Computed values

| compound | case | functional | remark | C_Q(¹⁷O) [MHz] |
|---|---|---|---|---|
| InGaZnO4 (amorphous, quench rate = 3 K/ps) | O atom (bonded to 3 Ga; 3.92 Å from the defect) at an O vacancy holding two H (charge 0; as two H on metals; the missing O was bonded to 2 In, 1 Ga and 1 Zn; nearest metals Ga at 1.7 Å, Zn at 2.0 Å, In at 2.2 Å, In at 2.6 Å and Zn at 3.3 Å) | HSE06 on r2SCAN geometries | such values missed their lab check; a learned potential made the glass | 4.60 |